Simulation summary

r²SCAN+rVV10 with HSE06 band edges run on YSF (10-10)/AlGaAs2 (100) [zincblende (110)] stack finished: Ev(YSF) - Ev(AlGaAs2) = -1.78 eV, Ec(YSF) - Ec(AlGaAs2) = -0.000927 eV
r²SCAN+rVV10 run on Pa-3 PtP2(100) on I41/amd BaCu2O2(001) finished: work of separation per unit area = 1.30 J m⁻², minimum distance across the interface d_min = 2.23 Å, interface dipole potential step ΔV = 1.90 eV
r²SCAN+rVV10 run on F-43m GaP(110) on C2/c PrNbO4(010) finished: work of separation per unit area = 0.633 J m⁻², minimum distance across the interface d_min = 2.03 Å, interface dipole potential step ΔV = 1.05 eV
r²SCAN+rVV10 run on Al (110) on BaBiO3 (10-1) (remark: this method failed a lab check: work of separation) finished: work of separation per unit area = 3.12 J m⁻²
r²SCAN+rVV10 run on MoSe2 (0001) on InP (111)A, coincidence cell 3 finished: work of separation per unit area = 0.377 J m⁻², minimum distance across the interface d_min = 3.24 Å, interface dipole potential step ΔV = -0.166 eV
r²SCAN+rVV10 with HSE06 band edges run on Pt (111) on a trigonal SiO2 (01-11) substrate (remark: this method failed a lab check: a barrier's change between two metals on one substrate) finished: Schottky barrier to the conduction band = 4.39 eV, Schottky barrier to the valence band = 3.47 eV [experiment: Pt on SiO2 (amorphous): Schottky barrier for electrons 4.3 eV (film, internal photoemission)]
r²SCAN+rVV10 run on NiS (11-20) on P (010) finished: minimum distance across the interface d_min = 2.17 Å
r²SCAN+rVV10 run on InGaP2 (001) [zincblende (100)] on Cu2ZnSnS4 (001), coincidence cell 2 finished: work of separation per unit area = 2.20 J m⁻², minimum distance across the interface d_min = 2.23 Å, interface dipole potential step ΔV = -0.362 eV
r²SCAN+rVV10 run on YMg (111) on SrZn2P2 (0001) (remark: this method failed a lab check: work of separation) finished: work of separation per unit area = 2.19 J m⁻²
r²SCAN+rVV10 run on HfW2 (110) on cubic GaN (110) finished: minimum distance across the interface d_min = 1.92 Å, interface dipole potential step ΔV = -0.534 eV
r²SCAN+rVV10 with HSE06 band edges run on Cmcm ScGe2(010) on Imma Zn2SnO4(001) [spinel (100)] (remark: this method failed a lab check: a barrier's change between two metals on one substrate) finished: Schottky barrier to the conduction band = -0.170 eV, Schottky barrier to the valence band = 2.99 eV
r²SCAN+rVV10 run on LiGa (100) on HfGeO4 (001) (remark: this method failed a lab check: work of separation) finished: work of separation per unit area = 1.18 J m⁻²